Calculated properties

B2NAs (P-4m2), -1% biaxial strain in the (001) plane by r²SCAN+rVV10 (remark: doubtful: the gap is so narrow that the bands may be crossed or inverted) -> theoretical smallest direct gap 0.081 eV